HSE06 hybrid DFT run on near-interface Ge vacancy in SiO2/Si0.5Ge0.5(001) (Si0.5Ge0.5 pseudomorphic to Si), 2.0 Å into the Si0.5Ge0.5 from interface 2, at a site bonded to 1 Ge + 3 Si (remark: one site in one model; the defect moves or rebonds away from this site; its rebonding leaves an atom further out short of a bond; this method missed its lab check) finished: A_iso(29Si) of the atom with the highest spin population, q = -3 = -304.3 MHz
HSE06 hybrid DFT run on V_Si near the SiO2/Si(111) interface, 4.7 Å into the Si from interface 2, at a site bonded to 4 Si (remark: one site in one model; this method missed its lab check) finished: A_iso(29Si) of the atom with the highest spin population, q = -1 = -366.8 MHz
HSE06 hybrid DFT run on regular Si-Si bond with added H and F near the interface of Si4O5N2 on Si(001), 1.0 Å into the Si from interface 1 (remark: one site in one model; its rebonding leaves an atom further out short of a bond; the defect moves or rebonds away from this site; this method missed its lab check) finished: A_iso(29Si) of the atom with the highest spin population, q = +1 = -106.2 MHz
HSE06 hybrid DFT run on Si-for-C substitution in the near-interface region of the SiO2/4H-SiC(1-100) stack, 2.1 Å into the 4H-SiC from interface 2, at a site bonded to 4 Si (remark: one site in one model; this method missed its lab check) finished: A_iso(29Si) of the atom with the highest spin population, q = +1 = -5.5 MHz
HSE06 hybrid DFT run on (V_N + 2H) defect near the interface of Si3N4 on the polar surfaces of GaN, 1.4 Å into the amorphous Si3N4 from interface 2, the N face, (000-1), of GaN against Si3N4 (remark: one site in one model; the passivant doesn't stay bonded at the defect; this method missed its lab check) finished: A_iso(29Si) of the atom with the highest spin population, q = +2 = -694.7 MHz
HSE06 hybrid DFT run on an O vacancy with added H near the interface of amorphous La2O3 on amorphous SiO2, 1.6 Å into the amorphous SiO2 from interface 1 (remark: one site in one model; this method missed its lab check) finished: A_iso(29Si) of the atom with the highest spin population, q = 0 = -924.2 MHz
HSE06 hybrid DFT run on near-interfacial N_Si defect with H incorporated in Si2N2O-on-Si(001), 3.9 Å into the Si from interface 1 (remark: one site in one model; this method missed its lab check) finished: A_iso(29Si) of the atom with the highest spin population, q = +1 = -251.7 MHz
HSE06 hybrid DFT run on V_O with extra H near the Al2O3-on-4H-SiC(0001) interface, 0.8 Å into the amorphous Al2O3 from interface 1, the Si face, (0001), of 4H-SiC against Al2O3 (remark: one site in one model; this method missed its lab check) finished: A_iso(29Si) of the atom with the highest spin population, q = 0 = -656.2 MHz
HSE06 hybrid DFT run on interstitial H near the interface of pseudomorphic Si on Si0.75Ge0.25(001), 2.7 Å into the Si0.75Ge0.25 from interface 1, bonded to 2 Si at charge +1, bonded to 1 Si at charge -1 (remark: one site in one model; this method missed its lab check) finished: A_iso(29Si) of the atom with the highest spin population, q = 0 = -119.5 MHz
HSE06 hybrid DFT run on N vacancy near the interface of a SiO2 layer on top of Si3N4, 1.1 Å into the amorphous SiO2 from interface 1, at a site bonded to 3 Si (remark: one site in one model; the defect moves or rebonds away from this site; its rebonding leaves an atom further out short of a bond; this method missed its lab check) finished: A_iso(29Si) of the atom with the highest spin population, q = 0 = -833.7 MHz
HSE06 hybrid DFT run on near-interface Si vacancy, Hf0.5Zr0.5O2/SiO2 on (001) Si, 1.7 Å into the Si from interface 1, the upper (001) face of Si against SiO2, at a site bonded to 4 Si (remark: one site in one model; the defect moves or rebonds away from this site; this method missed its lab check) finished: A_iso(29Si) of the atom with the highest spin population, q = +1 = -272.1 MHz
HSE06 hybrid DFT run on silicon vacancy (V_Si) near the interface of SiO2 with (001)-oriented Si0.75Ge0.25 coherently strained to silicon, 7.8 Å into the Si0.75Ge0.25 from interface 1, at a site bonded to 1 Ge + 3 Si (remark: one site in one model; this method missed its lab check) finished: A_iso(29Si) of the atom with the highest spin population, q = -1 = -284.2 MHz